| Crystal | Space group | Theory | min. In–1NN distance [Å] | Longest In bond length in the first coordination shell [Å] |
|---|---|---|---|---|
| InAl4As2Sb3 | Cm | DFT-HSE06 | 2.768 | 2.794 |